amorphous Ga-Zn-O with Ga:Zn = 5:1, O atom (neighbours Ga at 1.75 Å (which has 4 O), Ga at 1.78 Å (4 O)), quenched sample no. 5, free of defects, convolved with a 1 eV broadening function, energies calibrated on the observed peak of ZnO by r2SCAN with half a core hole (remark: such values missed their lab check; a learned potential made the glass) → peak energy of the O K-edge absorption (5th of 5 peaks) 547.0 eV
amorphous mixed oxide of indium, gallium and zinc in the atomic proportions 2:1:3, O atom (neighbours Ga at 1.88 Å (which has 4 O), In at 2.18 Å (5 O), In at 2.25 Å (4 O), In at 2.34 Å (5 O); 2.6 Å from the defect) at an O vacancy (charge 0; the missing O was bonded to 3 In; nearest metals In at 1.9 Å, In at 2.0 Å, In at 2.6 Å, Ga at 2.7 Å and Ga at 3.2 Å), convolved with a 1 eV broadening function, energies calibrated on the observed peak of ZnO by r2SCAN with half a core hole (remark: such values missed their lab check; a learned potential made the glass) → peak energy of the O K-edge absorption (5th of 5 peaks) 545.4 eV
amorphous In-Zn-O with In:Zn = 1:2, O atom (neighbours Zn at 2.02 Å (which has 4 O), In at 2.12 Å (5 O), Zn at 2.16 Å (5 O), In at 2.19 Å (4 O); 2.85 Å from the defect) at an O vacancy (charge 0; the missing O was bonded to 2 In and 1 Zn; nearest metals Zn at 1.6 Å, In at 1.7 Å, In at 1.8 Å, In at 3.3 Å and Zn at 3.6 Å), convolved with a 1 eV broadening function, energies calibrated on the observed peak of ZnO by LAK with a full core hole on r2SCAN geometries (remark: such values missed their lab check; a learned potential made the glass) → peak energy of the O K-edge absorption (5th of 5 peaks) 545.0 eV
amorphous In-Zn oxide (In:Zn = 1:5), O atom (of a hydroxyl; neighbours Zn at 1.99 Å (which has 4 O), Zn at 2.04 Å (4 O), Zn at 2.10 Å (5 O); H at 0.966 Å; 0.97 Å from the defect) at interstitial H (charge +1; as a hydroxyl; nearest metals Zn at 2.3 Å, Zn at 2.4 Å, Zn at 2.4 Å, Zn at 2.5 Å and Zn at 2.9 Å), 1 eV broadening, energy scale calibrated to ZnO's measured peak by r2SCAN with half a core hole (remark: such values missed their lab check; a learned potential made the glass; includes a lasting rearrangement of the glass) → peak energy of the O K-edge absorption (5th of 5 peaks) 546.8 eV